Computed values

Formula  System  Theory  Remark  Ir 4f7/2 core-level binding energy relative to EF (calibrated against one experimental peak) [eV]  Ir 4f7/2 binding energy shift relative to the substrate peak [eV]  Ir 4f7/2 CLS in the initial-state approximation, relative to the substrate peak [eV]  ΔBE_final(Ir 4f7/2) vs. substrate peak [eV]
Ir(111)-(2×2) with 0.25 ML of O in fcc sites  surface Ir atom (bonded to 9 Ir, and to Cl of the adsorbate; 1.2 Å below the adsorbate-free surface's top heavy atom) beside intact adsorbed AlMe2Cl, adsorption density 0.98 nm⁻²  r²SCAN ΔSCF on r²SCAN+rVV10 geometries  its lab check passed, but had no case like this; at best metastable, as a reacted form is lower  60.46  -0.35  -0.40  0.05